Simulation summary

## otherwise H-covered Si(110), reaction AsH2C(CH3)3(g) → AsHC(CH3)3* + H* (dissociative adsorption) at two bonded surface atoms (bare Si and bare Si), 1.25 nm² cell
transition-state theory on rev-vdW-DF2//r2SCAN+rVV10 results
remark: r2SCAN+rVV10 missed its lab check on barriers
lg(k/s⁻¹), adsorbed state → TS, at 400 °C: 9.9
lg(k/s⁻¹), adsorbed state → TS, at 600 °C: 10.6
lg(k/s⁻¹), adsorbed state → TS, at 800 °C: 11.1
lg(k/s⁻¹), adsorbed state → TS, at 1000 °C: 11.5

## α-quartz SiO2(10-10) with 7.6 vicinal silanols per nm², etch step (*O)3Si(OH) + HF(g) + NH3(g) → (*O)2SiF(OH) + *OH + NH3(g) (HF breaking the Si-O back bond, with NH3 as the proton's relay), 1.31 nm² cell
transition-state theory on RPBE//r2SCAN+rVV10 results
remark: r2SCAN+rVV10 missed its lab check on barriers; the products lie above the transition state
log₁₀[k(25 °C)/s⁻¹] for reaction from the adsorbed complex: -23.6
log₁₀[k(250 °C)/s⁻¹] for reaction from the adsorbed complex: -8.3
log₁₀[k(600 °C)/s⁻¹] for reaction from the adsorbed complex: -0.2